Simulation summary

With r²SCAN-D4//ωB97X-D3(BJ), we obtain for gaseous WCl5(PMe3) (name: pentachloro(trimethylphosphine)tungsten) (remark: not checked against measurements) a VIE of 7.58 eV, an adiabatic ionisation potential (AIP) of 7.46 eV, a VEA of 2.55 eV, an adiabatic electron affinity of 2.90 eV and a vertical detachment energy of the anion of 3.06 eV.

Calculations on the reaction [CHO2]* + Hf(NMe2)4 → NMe2* + [CHO2]Hf(NMe2)3 (Hf(NMe2)4 = tetrakis(dimethylamido)hafnium) at a full inhibitor layer of HCOOH (bound by HCOOH + OH* → CHO2* + H2O; 4.1 per nm²) on amorphous SiO2 surface with an OH density of 4.1 nm⁻² (1.45 nm² supercell) with r²SCAN+rVV10 (remark: not checked against measurements; an unconfirmed saddle; one patch of a glass that a learned potential made; the slab has a lower form) yield an apparent activation energy relative to the separated reactants of 0.14 eV and a barrier height measured from the adsorbed state of 1.06 eV.

Calculations on the tetragonal polymorph of ZrO2 (P42/nmc) (in-plane lattice fixed to the polar phase's (001) plane at +2% biaxial strain, most stable orientation of this phase) with HSE06 on r²SCAN+rVV10 geometries (remark: not checked against measurements; the tetragonal cell is distorted, and is tetragonal only on average) yield a calculated band-gap energy of 5.72 eV.

Calculations on an In atom (with a share of the trapped electrons; neighbours O at 2.21, 2.27, 2.40 and 2.50 Å; nearest metal Zn at 2.63 Å; 2.54 Å from the defect) at interstitial H (charge -1; as a hydroxyl; nearest metals In at 2.5 Å, Zn at 2.7 Å, In at 2.7 Å, In at 2.8 Å and Zn at 3.1 Å) in amorphous multicomponent oxide with In, Ga and Zn cations in a mole ratio of 3:1:1 with DFT (r2SCAN) (remark: a learned potential made the glass; it may ionize in a larger cell; metals trap two of the electrons, and in HSE06 such forms are almost never as stable as charge +1) yield a s-electron gain inside the atomic sphere vs. the same atom with no defect of 0.24.

With HSE06 on r²SCAN+rVV10 geometries, we obtain for Hf0.5Zr0.5O2:Ca (Pca2₁, 3.12% cation-site substitution, 1.56% of O sites vacant for charge balance) (epitaxially strained to the (001) plane of the polar phase at -2% biaxial strain, in its own lowest-energy orientation, single Zr16Hf15CaO63 SQS) (remark: not checked against measurements) a calculated band-gap energy (counting any defect levels) of 5.16 eV.

Calculations on the gas-phase electron-impact dissociative ionization RhCl(CO) + e⁻ → Cl⁺ + Rh(CO) + 2e⁻ with B2GP-PLYP-D3(BJ)//ωB97X-D3(BJ) (remark: not checked against measurements; a ground state's spin is unsure) yield an Eth (thermochemical, 0 K) of 16.04 eV.

With harmonic transition-state theory on RPBE//rev-vdW-DF2, we obtain for the dissociation step *Ru(C2H4)Cl3 → *RuCl3 + *C2H4 on the (0001) facet of Ru (remark: further bonds break past the saddle) a log₁₀ of the forward rate constant kf (s⁻¹) at 200 °C of 7.2, a log₁₀ of the forward rate constant kf (s⁻¹) at 300 °C of 8.3, a log₁₀ of the forward rate constant kf (s⁻¹) at 400 °C of 9.0 and a base-10 logarithm of the per-site reverse rate constant in s⁻¹ at 300 °C and unit coverages of 8.7.

Calculations on gaseous YCl2⁻ (anion of: yttrium dichloride) with ωB97M-V//ωB97X-D3(BJ) yield a ground-state multiplicity of 1.

Calculations on an antiparallel HfSe2 homobilayer switching from AbC AcB to AbC BaC stacking by interlayer sliding (compressive normal stress of 2 GPa across the layers, letters run bottom to top, capital letters denote anions) with r²SCAN+rVV10 (remark: not checked against measurements) yield a shear domain-wall energy per unit length in the FK model of 0.928 eV/nm, a tensile domain wall energy (Frenkel-Kontorova model) of 1.452 eV/nm and a Frenkel–Kontorova soliton width for a tensile wall of 5.27 nm.

With r²SCAN ΔSCF, we obtain for an O atom (bonded to 4 Hf at 2.18 to 2.65 Å; 2.1 Å from the defect's centre; 3.8 Å into the monoclinic HfO2(010) from the electrode's outer plane) at interstitial H (1.7 Å into the monoclinic HfO2(010) from the electrode's outer plane) in a stack of (010)-oriented monoclinic HfO2 between two (001)-oriented TiN electrodes (remark: atoms' shifts narrowly missed their lab check; one small model of the interface; the stack has a lower, rebuilt form; includes a wider rearrangement of the stack; atoms move off their sites) an O 1s CLS vs. the same atom with the defect absent of -0.93 eV.

Calculations on an isolated Fe⁰–Rb⁰ atom pair (lowest state found, E(AB) − E(A) − E(B)) with scalar-relativistic MP2 (remark: not checked against measurements; less sure, as one determinant describes the pair poorly; far from CCSD(T), as second order isn't enough) yield an E_int at R = 1.5 Å of 11.19 eV and an E_int at R = 1.6 Å of 7.061 eV.

With r²SCAN with semicore states, we obtain for a Ga atom (bonded to 4 O at 1.82 to 1.90 Å) in amorphous gallium zinc oxide with an atomic Ga:Zn ratio of 1:2 (pristine, quenched model 1) (remark: such values missed their lab check; a learned potential made the glass) a C_Q(⁷¹Ga) of -10.8 MHz.

With ωB97M-V/SMD//B3LYP-D4, we obtain for Sn–O bond cleavage in Sn(OH)3-OSn(OH)2CH3 (tin-oxo photoresist cluster model) by HF in aqueous solution (3 additional explicit H₂O, etchant at 1 mol L⁻¹, path starting with binding of the new group at the metal center) (remark: this method missed its lab check; includes the metal's uptake of water; the metal may hold too few waters; forms with a further bridge, which can be much lower, were left out) an E_elec(RC) rel. to isolated reactants of -103.4 kJ mol⁻¹, a TS1 electronic energy relative to the free reactants (Sn-F bond forms) of -83.3 kJ mol⁻¹, a ΔEel(INT1, bond intact, new non-aqua ligand on the metal) vs. separated reactants of -145.2 kJ mol⁻¹, a ΔE(TS2, H transfer) relative to separated reactants of -106.7 kJ mol⁻¹, a ΔE_elec (separated reactants → Int2, bond intact, new metal-bound group other than H2O) of -160.1 kJ mol⁻¹ and a ΔE(TS3, Sn–O cleavage) relative to isolated reactants of -117.2 kJ mol⁻¹.

With ωB97M(2)//PBE0-D3(BJ), we obtain for the gas-phase reaction InMe2Et → InHMe2 + C2H4 (remark: not checked against measurements) a single-step enthalpy barrier at 298 K of 151.8 kJ mol⁻¹.

Calculations on the gas-phase ion-pair dissociation e⁻ + WCl5(SH) → WCl4(SH)⁺ (rearranged) + Cl⁻ + e⁻ with ωB97M-V//ωB97X-D3(BJ) (remark: not checked against measurements) yield an Eth (thermochemical, 0 K) of 6.21 eV.

Calculations on loss of neutral O2CH on electron ionization of gas-phase Ag(O2CH) to leave Ag⁺ and 2 free electrons with r²SCAN-D4//ωB97X-D3(BJ) (remark: not checked against measurements) yield an Eth (thermochemical, 0 K) of 10.64 eV.